Computed values

| crystal | space group | system | method | remark | result |
|---|---|---|---|---|---|
| CsCu$_{3}$S$_{2}$ | P-3m1 | neutral $\mathrm{v_{Cs}}$, 36-atom cell, from the pure elements | vdW-DF3-opt1 | - | E$_{f}$ 3.5 eV |
| CrAlF$_{6}$ | P-31c | $\mathrm{Hg_{Al}}$, 1 in 6 | r2SCAN+rVV10 | - | M$_{tot}$ per cell 17 μ_B; largest atomic spin magnetic moment 2.384 μ_B |
| NbVS$_{5}$ | P2$_{1}$/m | two-dimensional (2D) nanosheet, 1 layer | HSE12s+SOC | doubtful: the k-mesh, or the interpolation on it, may be too coarse | WF 5.1 eV |
| SrMgSn | Pnma | - | LAK | doubtful: it includes the strain energy of another functional's geometry | E$_{form}$ -0.5 eV/atom |
| (11-20)-oriented LiNbO3-type MgSnO$_{3}$ surface | - | 7.9 Å film | HSE06 | - | calculated direct gap E$_{g}$,dir 2.782 eV |
| IrRh$_{5}$Al$_{6}$ | C2/m | $\mathrm{Ge_{Al}}$ (next to 2 Ir and 6 Rh), 1 in 18 | PET-OMAD-S (machine-learned potential) | - | energy of substitution 1.6 eV |
| PoSbBr | P3m1 | - | r2SCAN+D3(BJ) | - | unit-cell edge length a 4.255 Å; lattice parameter c 6.471 Å; crystal density 6.720 g cm⁻³; mean NN distance 3.055 Å; mean interlayer d-spacing 6.471 Å |
| kesterite-type Cu$_{2}$ZnSnSe$_{4}$ | - | - | SOGGA | - | calculated occupied-unoccupied gap 0.027 eV |
| Sc$_{2}$In$_{3}$AlN$_{6}$ | P2/m | $\mathrm{O_{N}}$ (next to 2 Al, 3 In and 1 Sc), 1 in 12 | PBEsol | - | energy of substitution -2.1 eV |
| (001)-oriented γ-LiFeO$_{2}$ surface | - | 6.1 Å film | PBEsol | - | specific surface energy 0.7 J/m² |
| K$_{2}$RbAuBr$_{2}$ | Imm2 | - | AM05 | doubtful: it includes the strain energy of another functional's geometry | mixing energy relative to Rb$_{3}$AuBr$_{2}$ and K$_{3}$AuBr$_{2}$ in the Immm structure 3.043 meV/atom |
| SrAl4O7 | C2/c | Hf substituting for Al (site 2 of 2), 1 in 8 | HSE06 | - | unit-cell edge length a 13.34 Å; lattice parameter b 9.156 Å; lattice parameter c 5.605 Å; average nearest-neighbor distance at the 4-coordinate dopant site 1.986 Å; volume change per atom 4.505 % |
| PdCuIn$_{4}$ | I422 | - | PET-OMAD-S (machine-learned potential) | - | E$_{form}$ -0.2 eV/atom |
| FrAlGe | P4/nmm | - | r²SCAN | - | unit-cell edge length a 4.344 Å; lattice parameter c 10.12 Å |
| Ta2VFe3 | P63/mmc | (10-10) surface, 8.4 Å film | PBEsol | - | mean NN distance 2.442 Å; film thickness measured between the outermost atomic centers 7.091 Å; minimum nearest-neighbour distance 2.200 Å |
| ordered GaSe$_{0.5}$S$_{0.5}$ | Imm2 | - | rev-vdW-DF2 | - | m$_{e}$* 0.15 m₀ |
| (010)-oriented YSc$_{2}$CuAl$_{3}$Ge$_{2}$ surface | Amm2 | 17.7 Å film | vdW-DF | doubtful: it includes the strain energy of another functional's geometry | specific surface energy 1.1 J/m² |
| (110)-oriented IrPtSi surface | F-43m | 9.9 Å film | vdW-DF | - | density of states within about 0.2 eV of the Fermi energy 0.444 states/eV per atom |
| Y$_{2}$Co$_{3}$ZnGe$_{4}$ | P-4m2 | neutral $\mathrm{v_{Co}}$ (5-fold site), 30-atom cell | r²SCAN | - | density of states within about 0.4 eV of the Fermi energy 0.511 states/eV per atom; spin polarisation near the Fermi level -10.33 %; M$_{tot}$ per cell 4.05 μ_B; largest atomic spin magnetic moment 1.663 μ_B |
| Ba$_{3}$Au$_{2}$Ge$_{4}$ | C2/m | - | r2SCAN+SOC | doubtful: it includes the strain energy of another functional's geometry | E$_{form}$ -0.7 eV/atom |
| YIrAl$_{4}$Si$_{2}$ | P4/mmm | $\mathrm{Zn_{Al}}$, 1 in 16 | r²SCAN | doubtful | energy of substitution 0.4 eV |
| (010)-oriented Sc$_{2}$Se$_{3}$ surface | P2$_{1}$/m | 7.6 Å film | r2SCAN+D3(BJ)-ATM | - | conduction band minimum below the vacuum level 4.3 eV |
| MoCuAl$_{10}$ | P-1 | - | LDA | - | density of states within about 0.4 eV of the Fermi energy 0.491 states/eV per atom |
| Hf$_{3}$Co$_{2}$Cu | P4/mmm | $\mathrm{Pd_{Cu}}$, 1 in 4 | PBEsol | doubtful: the cells may be in different spin or electronic states, so their differences needn't come from the stated change | energy of substitution -0.9 eV |